DFT results

At the r²SCAN+rVV10 level, a vacuum-separated HfO2 (001) slab containing 6 cation planes and constructed from the non-centrosymmetric orthorhombic structure (space group Pca2_1) (polar axis c, 1×2 cell, with 2 × (OH⁻ added on the positive face and H⁺ added on the negative face), doped with 2 Sm for Hf and 1 O vacancy per 52 Å² cell, dopants in the outermost cation layer at the polarization's positive face) (remark: this method missed its lab check; includes a lasting rearrangement of the host; the doped film is only metastable with the dopants in the middle) shows a segregation energy from the film's middle (negative if favorable) of -0.511 eV per Sm.